Calculations on a Cl atom (in ClMoO2; bonded to Mo) of the adsorbed product of the step O-H* + MoO2Cl2 → O-MoO2Cl* + HCl on anatase TiO$_2$(001) hydroxylated to 4.7 terminal OH groups/nm² (areal coverage of 0.78 per square nanometer) with r2SCAN+rVV10 (remark: the real surface's full reconstruction is left out; the product may have lower forms) yield a Δz above the uppermost heavy atom of the adsorbate-free surface of 2.4 angstrom.
Calculations on an F atom (bonded to C; F-C 1.33 Å; one of 6 alike) of intact adsorbed octafluorocyclobutane on bare β-Si3N4(0001) (coverage 0.67 per nm²) with r2SCAN+rVV10 (remark: the surface is metastable, as it has a lower form; at best metastable, as a reacted form is lower) yield a Δz above the uppermost heavy atom of the adsorbate-free surface of 4.9 angstrom.
With r2SCAN+rVV10, we obtain for an F atom (bonded to Si of the surface; F-surface Si 1.60 Å) of reacted F2 (split into 2 × F (on Si)) on Si(111), with one Cl on each top Si atom (coverage 0.87 per nm²) (remark: other products may be lower) a Δz above the uppermost heavy atom of the adsorbate-free surface of 0.3 angstrom.
Calculations on a Cl atom (bonded to Ta; Cl-Ta 2.26 Å) of intact adsorbed TaCl5 on bare (100)-oriented germanium surface with asymmetric dimers in a primitive (2×2) pattern (areal coverage of 0.78 per square nanometer) with r2SCAN+rVV10 yield a Δz above the uppermost heavy atom of the adsorbate-free surface of 2.6 angstrom.